DFT results

crystal & symmetry & case & theory & remark & result \\
\hline
orthorhombic Mg$_2$GeSe$_4$ & No. 62 & fluorine at the selenium position, site 8d at 0.17 0.52 0.25 & r2SCAN with HSE06 band edges & - & number of unpaired spins in charge state +1 0.00; number of unpaired spins in charge state 0 1; number of unpaired spins in charge state -1 0.00 \\
orthorhombic titanium oxide sulfate (TiO(SO$_4$)) & No. 62 & vacancy on the oxygen sublattice, site 4a at 0 0 0 & r2SCAN with HSE06 band edges & further charges may be stable; The perfect crystal gains by a distortion that a defect or a carrier set off in another calculation, so it is probably unstable at 0 K, and these numbers are for the undistorted form & number of unpaired spins in charge state +2 0.00; number of unpaired spins in charge state +1 1 \\